Calculated properties

With r²SCAN+rVV10 with HSE06 band edges, we obtain for an antimony antisite on the calcium site (Sb_Ca) in monoclinic Ca2Sb2S5 (space group P21/c) (Wyckoff position 4e at (0.11, 0.22, 0.31)) a number of unpaired electrons (q = +1) of 0.00, a number of unpaired electrons (q = 0) of 1, a number of unpaired electrons (q = -1) of 0.00 and a number of unpaired electrons (q = -3) of 0.00.
With r²SCAN with HSE06 band edges, we obtain for N on O's site in Sr3Sc2O6 (space group I4/mmm) (site 4e at 0 0 0.3) (remark: further charges may be stable) a number of unpaired electrons (q = +2) of 1, a number of unpaired electrons (q = 0) of 1 and a number of unpaired electrons (q = -1) of 0.00.
With r²SCAN+rVV10 with HSE06 band edges, we obtain for Al on Y's site in Sr2YAlTe5 (space group Cmc21) a number of unpaired electrons (q = +1) of 1, a number of unpaired electrons (q = 0) of 0.00 and a number of unpaired electrons (q = -1) of 1.
Calculations on iron on the hafnium site (Fe_Hf) in cubic HfOS (space group P213) with r²SCAN with HSE06 band edges yield a number of unpaired electrons (q = 0) of 4, a number of unpaired electrons (q = -1) of 5, a number of unpaired electrons (q = -2) of 4 and a number of unpaired electrons (q = -3) of 3.
Calculations on an aluminum interstitial (Al_i) in rhombohedral Al4C3 with r²SCAN with HSE06 band edges (remark: further charges may be stable) yield a number of unpaired electrons (q = +3) of 0.00, a number of unpaired electrons (q = +2) of 1 and a number of unpaired electrons (q = +1) of 0.00.
Calculations on a tellurium vacancy defect (Vac_Te) in tetragonal Mg3CdTe4 (space group P-4m2) (2g site at (0, 0.5, 0.63)) with r²SCAN+rVV10 with HSE06 band edges yield a number of unpaired electrons (q = +2) of 0.00, a number of unpaired electrons (q = 0) of 0.00, a number of unpaired electrons (q = -1) of 1 and a number of unpaired electrons (q = -2) of 0.00.
With r²SCAN with HSE06 band edges, we obtain for an aluminum vacancy defect (Vac_Al) in alpha-AlF3 a number of unpaired electrons (q = +2) of 1, a number of unpaired electrons (q = 0) of 3, a number of unpaired electrons (q = -2) of 1 and a number of unpaired electrons (q = -3) of 0.00.
Calculations on O on P's site in LiBeP (space group P4/nmm) with r²SCAN with HSE06 band edges yield a number of unpaired electrons (q = +1) of 0.00, a number of unpaired electrons (q = -1) of 0.00 and a number of unpaired electrons (q = -2) of 1.